According to DFT-HSE06, Dy2Ru2O7 in Fd-3m (remark: 4f levels left out) has a calculated band-gap energy of 1.57 eV.

According to DFT-HSE06, magnesium bromide chloride (MgBrCl) in P2_1/m, monoclinic has a calculated band-gap energy of 5.96 eV.

According to DFT-HSE06, Tl3Ce2MnSe6 in C2/m, monoclinic has a calculated band-gap energy of 0.00 eV.

At the DFT-HSE06 level, β-krypton difluoride in P4_2/mnm, tetragonal shows a calculated band-gap energy of 4.77 eV.